Calculations on an adlayer of iPr-amd on Al/Ni-terminated NiAl(110) (1.64 nm² cell, iPr-amd: N,N'-diisopropylacetamidinate) with rev-vdW-DF2 (remark: a forced packing, past saturation) yield an eΦ at an adsorbate coverage of 2.4 per nm² of 2.91 eV and a Δq$_{Bader}$ per adsorbate (mean, negative for electron gain) at 2.4 nm⁻² of -0.89 e.